| Formula | Space group | Case | Theory | Remark | Result |
|---|---|---|---|---|---|
| unsaturated Ga bond with As_2O back-bonds near the interface of Al2O3 on cation-terminated In0.5Ga0.5As(001) | - | 0.5 Å into the In0.5Ga0.5As from interface 2, the lower cation-terminated (001) face of In0.5Ga0.5As against Al2O3, total charge 0, reaction: among the atoms of Ga• + HF, a step that breaks In-As, In-F, Al-O and O-H and forms Ga-F, In-H and Al-F | r2SCAN+rVV10 | one path at one site in one model; not checked against measurements | ΔE(∞), reactants and products each at infinite separation 0.33 eV |
| MeSH adsorbed on amorphous Al2O3 with 7.2 OH per nm² | - | coverage 0.90 per nm², intact | RPBE-D3//r2SCAN+rVV10 | not checked against measurements; one small patch, and a learned potential made the glass; the surface is metastable, as it has a lower form | adsorption energy E_ads (negative = exothermic) -0.77 eV |
| α-quartz silica | P3_221 | H interstitial complexed with a Ga substitutional on Si, charge -1, spin 1/2, about C1 symmetry, nucleus: O with 2 Si at 1.60 Å, 2.89 Å from the atom with the most spin | PBEsol on HSE06 geometries | this charge is never the stable one | isotropic part of the ¹⁷O hyperfine tensor -75.1 MHz; anisotropic ¹⁷O hyperfine coupling constant b (A∥ = a + 2b) -7.22 MHz; ¹⁷O quadrupole coupling constant -5.43 MHz; Voronoi spin population of the atom 0.090 electrons |
| TaO(OH)3(H2O)2(aq) + H⁺ + H2PO2⁻ = Ta(H2PO2)(OH)4(H2O)(aq) + H2O | - | ligand, in any protonation state: hypophosphite | r2SCAN-D4/SMD//B3LYP-D4 with no outer waters and a literature proton hydration energy | not checked against measurements, and ωB97M-V/SMD's mean absolute error on binding constants is 8.1 log units | log K_eq at 25 °C 11.4 |
| nickel monoaluminide (NiAl) | Pm-3m | antiphase domain boundary on (110), strain ε_⊥ = −3% (compressive), shift vector 1/2[1-11], after in-plane sliding from the ideal registry, incl. work against constant stress σ_⊥ | r²SCAN | rough | dilatation normal to the fault plane 0.08 angstrom |
| (001)-oriented LaNiO3/P4mm-BaTiO3/LaNiO3 heterostructure with LaO-terminated electrodes under short-circuit boundary conditions | - | 17 cation planes thick, ending in TiO2, cubic perovskite LaNiO3 strained to fit the film, abrupt single-domain model, planes counted from the interface that the polarization points away from | r2SCAN+rVV10 | not checked against measurements | layer-resolved out-of-plane cation–anion polar shift (cation layer 13) 0.07 angstrom; layer-resolved out-of-plane cation–anion polar shift (cation layer 14) 0.05 angstrom; layer-resolved out-of-plane cation–anion polar shift (cation layer 15) 0.06 angstrom; layer-resolved out-of-plane cation–anion polar shift (cation layer 16) 0.05 angstrom; layer-resolved out-of-plane cation–anion polar shift (cation layer 17) 0.00 angstrom |
| InGaZnO4 (amorphous) | - | Zn atom (bonded to 5 O; 3.77 Å from the defect) at interstitial H (charge +1; as a hydroxyl; nearest metals In at 2.6 Å, In at 2.7 Å, Ga at 3.0 Å, Ga at 3.0 Å and Zn at 3.4 Å) | LAK on r2SCAN geometries | such values missed their lab check; a learned potential made the glass; the sign means little, as η is near 1 | electric quadrupole interaction constant C_Q(⁶⁷Zn) 28.8 MHz |
| transfer of one hydrogen atom from adsorbed CH3CH2CH2 to the Mo/N-terminated β-Mo2N(001) surface to leave adsorbed CH3CHCH2 | - | - | harmonic transition-state theory on RPBE//rev-vdW-DF2 | - | log10(k_1/s⁻¹), forward step, T = 200 °C 7.5; log10(k_1/s⁻¹), forward step, T = 300 °C 8.4; log10(k_1/s⁻¹), forward step, T = 400 °C 9.1; common logarithm of the rate constant of the back reaction in s⁻¹ per site, at 300 °C and unit coverages 9.1 |
| β-ZrF4(100) carrying one extra ZrF4 formula unit | - | reaction Zr(CH3)3* + F* → ZrF(CH3)3(g) at the added Zr atom (originally bonded to 6 F), periodic surface cell, 1.54 nm² in area | HSE06-D3(BJ)//r2SCAN+rVV10 | not checked against measurements | ΔE_des of the etch product 1.63 eV |
| cubic boron arsenide | - | B-site vacancy, energetically preferred configuration in each charge state | DD-r2SCAN | the spin is unsure; not checked against measurements | ΔV_rel (q = -1, E_F = E_V) -1.5 Å³; relaxation volume ΔV_rel of the -1 charge state, Fermi energy at the conduction band edge -0.5 Å³; biaxial strain coefficient of the defect formation energy ((001) plane, tensile positive), lowest value over all orientations, charge state -1, Fermi energy at the valence-band edge -26 meV/%; maximum dE_f/dε over defect orientations for biaxial tensile strain in the (001) plane, q = -1, E_F at the VBM 116 meV/%; lowest slope of formation energy vs. tensile strain among defect orientations, uniaxial stress along [110], charge -1, Fermi level at the valence band maximum -13 meV/%; maximum strain derivative of the defect formation energy over orientations, uniaxial tension along [110], charge state -1, Fermi level at the VBM 57 meV/% |
| the reaction RuF2* + H* → RuF* + HF* on Ru(0001) | - | - | rev-vdW-DF2 | this method puts whole depositions too far uphill | reaction energy with each species adsorbed separately 0.38 eV |
| isolated neutral P–Zn diatomic system | - | in the lowest electronic state located | scalar-relativistic r2SCAN | - | energy separation of the two lowest-lying electronic configurations found at an internuclear distance of 1.2 Å 0.69 eV; energy separation of the two lowest-lying electronic configurations found at an internuclear distance of 1.8 Å 0.63 eV; energy separation of the two lowest-lying electronic configurations found at an internuclear distance of 2 Å 0.12 eV; energy separation of the two lowest-lying electronic configurations found at an internuclear distance of 2.2 Å 0.29 eV |